- bare zinc-blende ZnS(110), surface Zn atom (bonded to 3 S, and to O of the adsorbate; 0.3 Å below the adsorbate-free surface's top heavy atom) beside intact adsorbed EtOH, at a coverage of 0.82/nm²: r2SCAN ΔSCF on r2SCAN+rVV10 geometries (remark: its lab check passed, but had no case like this) EB(Zn 2p3/2) − EB(substrate Zn 2p3/2) -0.21 eV, Zn 2p3/2 CLS in the initial-state approximation, relative to the substrate peak -0.58 eV, final-state component of the Zn 2p3/2 CLS (referenced to the substrate line) 0.37 eV
- ZrC [#225], Mn dopant on a C site: DFT-r2SCAN QTAIM atomic charge q(Mn) -0.46 e, Mn magnetic moment 3.90 μB, relaxation volume ΔV_rel 13.5 Å³, minimum Mn-Zr distance 2.58 angstrom, minimum Mn-C distance 3.32 angstrom
- zinc-blende BAs, interstitial Fe, net charge: +1, number of unpaired electrons: 3: DFT-PBEsol (remark: its small supercell probably lowers the symmetry; rough, as its electronic state depends on the k-points) shortest Fe–B interatomic distance 2.10 angstrom, iron–boron separation for the 2nd to 3rd closest neighbouring boron atoms 2.10 angstrom, interatomic distance r(Fe–B) to the 4th closest B atom 2.12 angstrom, shortest Fe–As interatomic distance 2.43 angstrom, iron–arsenic separation for the 2nd to 3rd closest neighbouring arsenic atoms 2.48 angstrom, distance from Fe to each of its 4th through 5th closest As neighbors 2.48 angstrom
- clean β-Si3N4(0001) surface, N atom (in C11H22HfN3; bonded to 2 C and Hf) of reacted HfCp(NMe2)3 (split into C11H22HfN3 (on N and Si) and H (on N)), at a coverage of 0.67/nm²: r2SCAN ΔSCF on r2SCAN+rVV10 geometries (remark: its lab check passed, but had no case like this; the surface is metastable, as it has a lower form; other products may be lower) N 1s binding energy (referenced to the vacuum level of the adsorbate-free surface, calibrated to one measured line) 403.92 eV, EB(N 1s) − EB(substrate N 1s) 1.28 eV, N 1s CLS in the initial-state approximation, relative to the substrate peak 1.18 eV, final-state component of the N 1s CLS (referenced to the substrate line) 0.10 eV
- Mo(CO)6 adsorbed on Si(100)-(2×1), with one NH2 and one H on each dimer, and every NH2 on the same side of the row, coverage 0.85 per nm², intact: r2SCAN+rVV10 shortest nonbonded distance from O of the adsorbed species to Si of the substrate surface 3.03 angstrom
- rutile SnO2, migration of the Au interstitial, path: the lowest for long-range travel along one line, charge +3: DFT-r2SCAN (remark: not checked against measurements) migration barrier at a hydrostatic volumetric strain of -1.5% 0.797 eV, migration barrier at a hydrostatic volumetric strain of +1.5% 0.797 eV, activation energy for migration under -2% biaxial strain in the (001) plane 0.867 eV, activation energy for migration under +2% biaxial strain in the (001) plane 0.717 eV, diffusion barrier for the most favourable orientation under uniaxial [100] loading, strain -1% 0.836 eV, diffusion barrier for the most favourable orientation under uniaxial [100] loading, strain +1% 0.823 eV
- amorphous ternary oxide containing gallium and zinc in a mole ratio of 1 to 2, Ga atom (neighbours O at 1.81, 1.84, 1.84 and 1.89 Å; nearest metal Zn at 2.74 Å), non-defective cell, melt-quench realization 4: r2SCAN ΔSCF (remark: not checked against measurements; a learned potential made the glass) Ga 2p core-level binding energy shift relative to the Ga average in the defect-free film -0.10 eV
- elementary step (CH3)2NNH2* → CH3N(CH2)NH2* + H* on the Ru(0001) surface precovered by 1.9 chd nm⁻², 1.59 nm² cell, chd: 1,3-cyclohexadiene: RPBE//rev-vdW-DF2 (remark: the reactant is unbound in this method, so this means little) forward activation barrier from the adsorbed reactant 0.76 eV
- amorphous ternary oxide containing indium and gallium in a mole ratio of 3 to 1, In atom (bonded to 6 O; 3.76 Å from the defect) at an O vacancy holding two H (charge +2; as one H on metal and a hydroxyl; the missing O was bonded to 4 In; nearest metals In at 2.2 Å, In at 2.2 Å, In at 2.2 Å, In at 2.7 Å and In at 3.8 Å): LAK on r2SCAN geometries (remark: such values missed their lab check, which had only other elements; a learned potential made the glass) indium-115 quadrupolar coupling C_Q -365 MHz
- step TaI5* + Al* → TaI4* + AlI* on Al-terminated Al3Ta(110) at a pre-existing Al coverage of 17.2 per nm², 1.4 nm² of surface per periodic cell: RPBE//rev-vdW-DF2 (remark: the surface itself rearranges; close to its periodic image, so may depend on the cell's size; the barrier may be too low, as DFT didn't follow the whole path; a lower minimum lies just before the saddle; DFT didn't follow the whole path) activation barrier with respect to the separately adsorbed reactants 0.34 eV
- wurtzite GaN, complex of a Ge dopant on a Ga site and a Fe dopant on a Ga site, total magnetic moment 5 μB for q = +1 and 4 μB for q = 0: DFT-HSE06 trap level Et − Ev (+1/0) 2.20 eV, trap depth Ec − Et (+1/0) 1.02 eV
- bond cleavage in adsorbed CH3NH2 yielding CH3NH* + H* on the Mo/Si termination of tetragonal MoSi2(110): harmonic transition-state theory on RPBE//rev-vdW-DF2 lg(k_fwd/s⁻¹) at 200 °C -0.9, lg(k_fwd/s⁻¹) at 300 °C 1.5, lg(k_fwd/s⁻¹) at 400 °C 3.2, log10 of the reverse reaction rate per site in s⁻¹ at unit coverages and 300 °C 3.1, log10 of the reactive sticking probability at 300 °C -9.7